Computed values

We ran DFT-r2SCAN on polar orthorhombic Hf₀.₅Zr₀.₅O₂ (space group 29) with cation-site Y at 12.5% and compensating O vacancies on 3.12% of the O sublattice (epitaxially strained to the (111) plane of the polar phase at -2% biaxial strain, in its own lowest-energy orientation, single Hf₁₄Zr₁₄Y₄O₆₂ SQS) (remark: not checked against measurements) and found that its total energy difference with respect to the Pca2_1 ferroelectric film is -0.3 meV per formula unit.

We ran HSE06 on r²SCAN+rVV10 geometries on the antipolar Pbca phase of Hf₀.₅Zr₀.₅O₂ with Sr substituted on 3.12% of the cation sites and 1.56% of the O sites vacant for charge compensation (epitaxially strained to the (111) plane of the polar phase at -1% biaxial strain, in its own lowest-energy orientation, single Zr₁₆Hf₁₅SrO₆₃ SQS) (remark: not checked against measurements) and found that its total energy difference with respect to the Pca2_1 ferroelectric film is -15.2 meV per formula unit.